{"formula": "Si(110):H with one Si–H bond per top-layer atom", "case": "reaction B2H6 → B2H5* + H* (opening one of the surface's Si-Si bonds), 1.25 nm² surface unit cell", "xc": "r2SCAN+rVV10", "remark": "this method missed its lab check on barriers", "barrier height measured from the adsorbed state [eV]": 2.86, "transition-state level, with the zero of energy at the separated reactants [eV]": 2.68}